First-principles data

When Sc₃AlN₄ (space group No. 221) is calculated with PBEsol, the density is 4.280 g/cm³, the mean distance to the nearest neighbour is 2.194 Å, the lattice constant a is 4.389 Å, the mean distance from Sc to its 6 nearest neighbours is 2.194 Å and the mean distance from Al to its 6 nearest neighbours is 2.194 Å. We ran PBE on Vac_Si⁰ (site 3 of 3) in SnSi₅C₆ (space group No. 146) (24-atom supercell) (remark: doubtful: the moment doesn't fit the electron count, so bands are partly filled on this k-mesh) and found that its net spin moment of the cell is 0.875 μB and its largest spin moment on one atom is 0.186 μB. We ran BLYP on a neutral Fe vacancy in L12 Pt3Fe (space group Pm-3m) (32-atom cell) and found that its density of states within about 0.4 eV of the Fermi level is 0.996 states/eV per atom, its spin polarisation near the Fermi level is -26.33 %, its net spin moment of the cell is 28.06 μB and its largest spin moment on one atom is 3.124 μB. We ran PBE+D3(BJ) on a neutral O vacancy (next to 4 Zn) in CdZn2O3 (space group P3m1) (24-atom cell, from the pure elements) (remark: doubtful: it includes the strain energy of another functional's geometry) and found that its defect formation energy is 3.91 eV.